Calculated properties

* magnesium–lead neutral-atom pair in isolation, head-on impact, CM-frame energies, lowest electronic state obtained: scalar-relativistic ωB97M-V (remark: not checked against measurements; lacks spin-orbit coupling, which matters here) classical turning point at 1 eV 2.161 Å, classical turning point at 3 eV 1.965 Å, classical turning point at 10 eV 1.665 Å, classical turning point at 30 eV 1.363 Å, classical turning point at 100 eV 1.061 Å
* N2H4 on bare low-quartz SiO2(0001) with siloxane bridges, intact molecule, surface coverage 0.70 nm^-2: r2SCAN+rVV10 surface deformation energy 0.94 eV, deformation energy of the adsorbate 0.13 eV, interaction energy between the distorted adsorbate and distorted surface -1.47 eV, adsorption energy contribution from nonlocal vdW correlation -0.19 eV, ZPE change on adsorption 0.11 eV, ω_max of the adsorbate (harmonic) 3527 cm-1
* gas-phase reaction ZrCl4(NHMe2) → ZrCl4 + HNMe2: r2SCAN-D4//PBE0-D3(BJ) (remark: not checked against measurements) ΔH_diss(298 K) of the bond 99.5 kJ/mol
* Ti2AlN (P63/mmc), Cu diffusing interstitially: optB86b-vdW on r2SCAN geometries (remark: not checked against measurements) migration energy in the (001) plane 0.58 eV, upper bound on the migration barrier for three-dimensional diffusion 6.28 eV, highest saddle-point energy along the Cu diffusion path relative to bulk Cu 1.72 eV
* a-Ta2O5 slab with 4.7 surface OH per nm², reaction HfCp2Cl2 → Hf(C5H5)2Cl* + Cl* (HfCp2Cl2 = dichlorobis(cyclopentadienyl)hafnium), 1.27 nm² supercell: optB88-vdW//r2SCAN+rVV10 (remark: r2SCAN+rVV10 missed its lab check on barriers; one patch of a glass that a learned potential made; the slab has a lower form) E_a from the adsorbed state 0.47 eV, transition-state energy relative to the separated reactants -1.11 eV
* gaseous FeI2, name: iron diiodide: PBE0-D3(BJ)//ωB97X-D3(BJ) (remark: not checked against measurements; probably a little low, as the bonds to iodine come out too short) EA_vert 2.21 eV, vertical photodetachment energy of the anion 2.25 eV
* germanium–antimony neutral-atom pair in isolation, lowest potential curve found, separated-atom asymptote set to zero: scalar-relativistic Hartree-Fock (remark: not checked against measurements) two-body interaction energy at 0.3 Å separation 9852.8 eV, two-body interaction energy at 0.35 Å separation 6648.1 eV, two-body interaction energy at 0.4 Å separation 4701.6 eV, two-body interaction energy at 0.45 Å separation 3318.7 eV, two-body interaction energy at 0.5 Å separation 2374.5 eV, two-body interaction energy at 0.6 Å separation 1321.1 eV
* rutile phase of TiO2, (101) film clamped to the lattice of SnO2, space group Pc: r2SCAN+rVV10 (remark: not checked against measurements) ⟨Ti–X⟩ bond length 1.949 Å, shortest Ti–ligand distance 1.865 Å, effective coordination number (ECN) of titanium 5.3, maximum Ti displacement from the ideal position 0.17 Å, maximum O displacement from the ideal position 0.04 Å